HSE06 gives near-interface N_O with added H in a-SiO₂/a-InGaZnO₄ (model 2) (d_int = 6.4 Å (in a-InGaZnO₄, from interface #1)) (remark: one site in one model; its depth differs with its charge; not checked against measurements) a binding energy (positive if bound) relative to interstitial H 5.0 Å into the amorphous InGaZnO4 (Fermi level at the CBM of amorphous InGaZnO4) of 0.48 eV.